Computed values

Q: What does optB88-vdW//rev-vdW-DF2 give for the reaction Mo(CH2CHCH2)(Cp)* → Mo(Cp)* + CH2CHCH2* on Mo(321) (remark: this method puts whole depositions too far uphill)?
A: The reaction energy with each species adsorbed separately is -0.10 eV.

Task: estimate the rev-vdW-DF2 result for CH3N(a) → CH2N(a) + H(a) on the Ru(10-11) facet (remark: not checked against measurements).
Answer: reaction energy with each species adsorbed separately 0.01 eV

Q: What does rev-vdW-DF2 give for the elementary step Si2H6* → SiH3SiH2* + H* on Si-covered Ir(111) with 7.8 preadsorbed Si atoms per nm² (supercell area of 1.03 nm²) (remark: not checked against measurements)?
A: The reaction energy with each species adsorbed separately is -1.08 eV.

Q: What does r2SCAN+rVV10//rev-vdW-DF2 give for the reaction SiH4* + Cl* → SiH3* + HCl* on Si-terminated C49-TiSi2(021) (axes a < c < b) (remark: not checked against measurements)?
A: The reaction energy with each species adsorbed separately is 0.52 eV.

Task: estimate the optB88-vdW//rev-vdW-DF2 result for the Langmuir–Hinshelwood reaction Pt(CH3)2(CO)2* + H* → Pt(CH3)(CO)2* + CH4* on the Si termination of PtSi(011) (axis convention b < a < c) (remark: this method puts whole depositions too far uphill).
Answer: reaction energy with each species adsorbed separately -0.34 eV

Q: What does optB88-vdW//r2SCAN+rVV10 give for the reaction NH2* + butanal → N=C4H8* + H2O on AlN(0001), with NH2 on three in four of the top Al atoms and NH3 on the rest (1.00 nm² cell) (remark: not checked against measurements; other bonds change too; the polar slab has an unscreened field)?
A: The reaction energy to the adsorbed products, relative to the separated reactants is -0.19 eV, the energy of the separated products relative to the separated reactants is 0.10 eV and the energy required to desorb the gaseous product is 0.29 eV.

Q: What does r2SCAN+rVV10 give for the reaction Si-H + H2 → Si-H + H2 of one molecule with one Si-H bond in non-crystalline SiC hydrogenated to 42 at.% H (cell formula Si40C44H60) (cleavage of one 1.47 Å bond chosen for a low-lying transition state, between an attacked Si bonded to 1 H and 3 C and a leaving H bonded to 1 Si) (remark: this method missed its lab check on reaction energies; the glass is a bond-switching model; an exchange, so it measures only a rearrangement of the glass)?
A: The reaction energy (relative to the gas-phase molecule and pristine glass, by-product in the gas phase, negative if exothermic) is 0.00 eV.

Q: What does r2SCAN+rVV10//rev-vdW-DF2 give for SiH3N(C(CH3)(NCH3))(CH3)* → Me-amd* + SiH3* on the Ru/Si-terminated (110) surface of CsCl-type RuSi (Me-amd: N,N'-dimethylacetamidinate) (remark: not checked against measurements)?
A: The reaction energy with each species adsorbed separately is -0.20 eV.

Task: estimate the RPBE//rev-vdW-DF2 result for CH2OH(a) → HCHO(a) + H(a) on the Si-terminated (110) face of Mo3Si (remark: not checked against measurements).
Answer: reaction energy with each species adsorbed separately 0.18 eV

Task: estimate the r2SCAN+rVV10//rev-vdW-DF2 result for *Al(CH3)2ClI + *ScI2 → *Al(CH3)ClI + *Sc(CH3)I2 on the mixed Al/Sc-terminated Al3Sc(111) surface (remark: this method puts whole depositions too far uphill).
Answer: reaction energy with each species adsorbed separately -0.63 eV

Task: estimate the optB88-vdW//rev-vdW-DF2 result for adsorbed Si3H8 + adsorbed F → adsorbed SiH3SiH2SiH2 + adsorbed HF on Si-terminated tetragonal MoSi2(112) (remark: not checked against measurements).
Answer: reaction energy with each species adsorbed separately 0.91 eV

Task: estimate the r2SCAN+rVV10//rev-vdW-DF2 result for the reaction 2 NH* → NH2* + N* on N/Ti-terminated TiN(100) (remark: not checked against measurements).
Answer: reaction energy with each species adsorbed separately 0.46 eV

Task: estimate the ωB97M-V//r2SCAN+rVV10 result for the reaction O-[C3H9Si]* + Hf(MeCp)2Me(OMe) → O-Hf(MeCp)2(OMe)* + [C3H9Si]Me (Hf(MeCp)2Me(OMe) = methoxo(methyl)bis(methylcyclopentadienyl)hafnium) at a full inhibitor layer of (dimethylamino)trimethylsilane (bound by SiMe3(NMe2) + H* → SiC3H9* + C2H7N; 2.5 per nm²), less one molecule per cell, on a-HfO2 slab with 6.7 surface OH per nm² (surface cell area 1.19 nm²) (remark: not checked against measurements; one patch of a glass that a learned potential made).
Answer: reaction energy to the adsorbed products, relative to the separated reactants -1.63 eV and energy of the separated products relative to the separated reactants -0.96 eV

Q: What does r2SCAN+rVV10 give for the reaction [C2H5O]* + MoCl5 → Cl* + [C2H5O]MoCl4 at a full inhibitor layer of ethanol (bound by EtOH + OH* → C2H5O* + H2O; 4.7 per nm²) on amorphous Ta2O5 with 4.7 OH per nm² (1.27 nm² cell) (remark: not checked against measurements; in the adsorbed product the ligand only bridges to the surface; one patch of a glass that a learned potential made; the slab has a lower form)?
A: The reaction energy to the adsorbed products, relative to the separated reactants is -1.28 eV.

Q: What does rev-vdW-DF2//r2SCAN+rVV10 give for the reaction iPrOH → C3H7O* + H* (by C-H scission; iPrOH = isopropanol) on clean Cu(111) (surface cell area 0.88 nm²) (remark: not checked against measurements)?
A: The reaction energy from the separated reactants to the adsorbed products, with the surface annealed is 0.47 eV.

Task: estimate the optB88-vdW//rev-vdW-DF2 result for the bond scission of adsorbed Al(C2H5)3 that gives Al(C2H5)2* and C2H5* on the Al-terminated (110) surface of Al3Ta (remark: this method puts whole depositions too far uphill).
Answer: reaction energy with each species adsorbed separately 0.07 eV